Calculated properties

r2SCAN gives the Mössbauer hyperfine parameters of 151Eu in Eu5Sn3H (I4/mcm) a mean IS (vs. EuF3) of -8.6 mm/s.
r2SCAN predicts that the Mössbauer hyperfine parameters of 151Eu in Eu3Ga8 (Immm) has a mean IS (vs. EuF3) of -9.5 mm/s.
r2SCAN predicts that the Mössbauer hyperfine parameters of 151Eu in Eu3Ir2H12 (P-3m1) has a mean IS (vs. EuF3) of -12.2 mm/s.
r2SCAN predicts that the Mössbauer hyperfine parameters of 151Eu in Eu2VSbO7 (Ima2) has a mean IS (vs. EuF3) of -4.1 mm/s.